DFT results

crystal  system  theory  result
first transition state in the aqueous cleavage of the In-O bond of In(OH)2(H2O)-OGa(OH)2(H2O) (a cluster model of an oxide of In, Ga, Zn or Sn, such as IGZO or ITO) by HF2⁻  3 further explicit waters, etchant at 1 mol/L, a path on which the metal first binds the new group; at this point: In-F forms and In-O breaks  B3LYP-D4/C-PCM  In-O distance (bond to the leaving group) 2.233 Å; magnitude of the imaginary frequency 112 cm-1; In-F distance (forming bond) 2.578 Å; angle between the forming bond and the bond to the leaving group 64 degrees
first intermediate in the aqueous cleavage of the In-O bond of In(OH)2(H2O)-OZn(OH)(H2O)2 (a cluster model of an oxide of In, Ga, Zn or Sn, such as IGZO or ITO) by HF2⁻  3 further explicit waters, etchant at 1 mol/L, a path on which the metal first binds the new group; at this point: with the bond whole and a new group other than water on the metal  B3LYP-D4/C-PCM  In-O distance (bond to the leaving group) 2.151 Å; In-F distance (new bond) 2.132 Å; angle between the new bond and the bond to the leaving group 90 degrees
first transition state in the aqueous cleavage of the In-O bond of In(OH)2(H2O)-OZn(OH)(H2O)2 (a cluster model of an oxide of In, Ga, Zn or Sn, such as IGZO or ITO) by HCl  3 further explicit waters, etchant at 1 mol/L, its parts already together, a path on which the metal first binds the new group; at this point: In-Cl forms  B3LYP-D4/C-PCM  In-O distance (bond to the leaving group) 2.129 Å; magnitude of the imaginary frequency 46 cm-1; In-Cl distance (forming bond) 3.407 Å; angle between the forming bond and the bond to the leaving group 64 degrees
intermediate in the aqueous cleavage of the In-O bond of In(OH)2(H2O)-OGa(OH)2(H2O) (a cluster model of an oxide of In, Ga, Zn or Sn, such as IGZO or ITO) by F⁻  3 further explicit waters, etchant at 1 mol/L, a path on which the metal first binds the new group; at this point: with the bond whole and a new group other than water on the metal  B3LYP-D4/C-PCM  In-O distance (bond to the leaving group) 2.250 Å; In-F distance (new bond) 2.089 Å; angle between the new bond and the bond to the leaving group 170 degrees
first intermediate in the aqueous cleavage of the In-O bond of In(OH)2(H2O)-OSi(OH)3 (a cluster model of a silicate of In) by F⁻  3 further explicit waters, etchant at 1 mol/L, a path on which the metal first binds the new group; at this point: with the bond whole and a new group other than water on the metal  B3LYP-D4/C-PCM  In-O distance (bond to the leaving group) 2.112 Å; In-F distance (new bond) 2.142 Å; angle between the new bond and the bond to the leaving group 91 degrees
gaseous In(OiPr)3⁻  doublet, anion of: triisopropoxoindium  ωB97X-D3(BJ)  In-O distance (center to ligand) 2.084 Å; smallest O-In-O angle 105 degrees; largest O-In-O angle 106 degrees
gaseous In(dmae)⁺  doublet, cation of: (2-dimethylaminoethoxo)indium  ωB97X-D3(BJ)  In-O distance 1.994 Å; In-N distance 2.298 Å; N-In-O angle 84 degrees
gaseous In(OSiH3)  name: (siloxo)indium  ωB97X-D3(BJ)  In-O distance 2.015 Å